| formula | system | functional | remark | result |
|---|---|---|---|---|
| α-cristobalite SiO2(101) surface with 4.9 single silanol groups/nm² | reaction O-Ta(NtBu)(NMe2)2* + NH3 → O-Ta(NtBu)(NH2)(NMe2)* + HNMe2 (co-reactant's ligand exchange; following O-H* + Ta(NtBu)(NMe2)3 → O-Ta(NtBu)(NMe2)2* + HNMe2; the grafted Ta is bonded to one O of the surface), 1.63 nm² supercell | transition-state theory on r²SCAN+rVV10 | this method missed its lab check on barriers; a lower path may exist | decadic logarithm of the rate of passage over the barrier (s⁻¹ per empty site) starting from gas at 1 Torr and 100 °C -0.1; decadic logarithm of the rate of passage over the barrier (s⁻¹ per empty site) starting from gas at 1 Torr and 200 °C 0.3; decadic logarithm of the rate of passage over the barrier (s⁻¹ per empty site) starting from gas at 1 Torr and 300 °C 0.6; decadic logarithm of the rate of passage over the barrier (s⁻¹ per empty site) starting from gas at 1 Torr and 400 °C 0.8; decadic logarithm of the unimolecular rate constant (s⁻¹) for reaction of the adsorbed complex at 100 °C 2.5; decadic logarithm of the unimolecular rate constant (s⁻¹) for reaction of the adsorbed complex at 200 °C 4.7 |
| 3C-SiC(001)-2×1 with the rest of the surface covered by H | reaction SiCl4(g) → SiCl3* + Cl* (dissociative adsorption) at the two atoms of one dimer (bare Si and bare Si), 1.52 nm² surface cell | transition-state theory on RPBE//r²SCAN+rVV10 | r2SCAN+rVV10 missed its lab check on barriers | decadic logarithm of the rate per available site in 1/s, from the gas phase over the barrier, at 1 Torr and 1100 °C -1.2; decadic logarithm of the rate per available site in 1/s, from the gas phase over the barrier, at 1 Torr and 1350 °C -0.7; decadic logarithm of the rate per available site in 1/s, from the gas phase over the barrier, at 1 Torr and 1600 °C -0.3 |
| Cl-terminated Si(100)-(2×1) (one Cl per dimer atom) | etch step (*Si)2(*SiCl)Si• + PF5(g) → (*Si)2(*SiCl)SiF + PF4(g) (the dangling bond taking F from PF5), 1.18 nm² surface cell | transition-state theory on HSE06-D3(BJ)//r²SCAN+rVV10 | this method missed its lab check on barriers; semilocal DFT tends to lower or remove radicals' barriers | log base 10 of the number of barrier crossings per second per open site from the gas at 25 °C and 1 Torr -11.7; log base 10 of the number of barrier crossings per second per open site from the gas at 250 °C and 1 Torr -5.4; log base 10 of the number of barrier crossings per second per open site from the gas at 600 °C and 1 Torr -1.8; decadic logarithm of the barrier-crossing rate constant in s⁻¹ from the adsorbed state at 25 °C -4.8; decadic logarithm of the barrier-crossing rate constant in s⁻¹ from the adsorbed state at 250 °C 2.9; decadic logarithm of the barrier-crossing rate constant in s⁻¹ from the adsorbed state at 600 °C 7.0 |
| Ge(111) surface with H termination | reaction Ga(CH3)3(g) + H* → Ga(CH3)2* + CH4(g) (exchange with a surface group; the two bonds swap partners) at a surface Ge atom, 1.25 nm² surface cell | transition-state theory on RPBE//r²SCAN+rVV10 | not checked against measurements | decadic logarithm of the rate per available site in 1/s, from the gas phase over the barrier, at 1 Torr and 300 °C -12.1; decadic logarithm of the rate per available site in 1/s, from the gas phase over the barrier, at 1 Torr and 400 °C -10.2; decadic logarithm of the rate per available site in 1/s, from the gas phase over the barrier, at 1 Torr and 500 °C -8.9 |
| β-Si3N4(0001) slab covered with 6.0 F/nm² and 6.0 NH/nm² | etch step (*N)SiF3 + CH3F(g) → *N(CH3) + SiF4(g) (CH3F breaking the last Si-N back bond; once the site has reacted with 2 HF), 1.50 nm² surface cell | transition-state theory on rev-vdW-DF2//r²SCAN+rVV10 | r2SCAN+rVV10 missed its lab check on barriers | log base 10 of the number of barrier crossings per second per open site from the gas at 25 °C and 1 Torr -42.3; log base 10 of the number of barrier crossings per second per open site from the gas at 250 °C and 1 Torr -23.6; log base 10 of the number of barrier crossings per second per open site from the gas at 600 °C and 1 Torr -13.4; decadic logarithm of the barrier-crossing rate constant in s⁻¹ from the adsorbed state at 25 °C -37.9; decadic logarithm of the barrier-crossing rate constant in s⁻¹ from the adsorbed state at 250 °C -16.9; decadic logarithm of the barrier-crossing rate constant in s⁻¹ from the adsorbed state at 600 °C -5.7 |
| Si0.5Ge0.5(100)-(2×1), with one Cl on each dimer atom | etch step H(g) → H (on the site's neighbour Si), with the surface's Si-Si parted (the first reaction of H• near the Ge-Si back bond of (*Ge)(*Si)(*SiCl)GeCl), near the site: one Si that starts bonded to Si at 2.35, Si at 2.37, Si at 2.38 and Ge at 2.41 Å, 1.22 nm² cell | transition-state theory on r²SCAN+rVV10 | this method missed its lab check on barriers; another bond may react more easily; one random arrangement of the alloy; semilocal DFT tends to lower or remove radicals' barriers; the saddle may be that of another motion | log base 10 of the number of barrier crossings per second per open site from the gas at 25 °C and 1 Torr 5.6; log base 10 of the number of barrier crossings per second per open site from the gas at 250 °C and 1 Torr 5.5; log base 10 of the number of barrier crossings per second per open site from the gas at 600 °C and 1 Torr 5.4 |